Simulation summary

Calculations on monoclinic Sr4MgZnSb2As2 in #8 with M06-SX (remark: doubtful: it includes the strain energy of another functional's geometry) yield an energy of mixing from Sr4MgZnSb4 and Sr4MgZnAs4 in the Cm structure of 6.554 meV/atom.